Simulation summary

## Al2Cu2Ca3O5S2 (#139)
DFT-r2SCAN results
total magnetic moment per atom: 0.00 μB per atom

## Nb4N5 (#194), without spin polarization
DFT-r2SCAN results
crystallographic density Dx: 7.71 g/cm3
cohesive energy per atom: 6.60 eV atom⁻¹
density of states at the Fermi level: 0.426 per eV per atom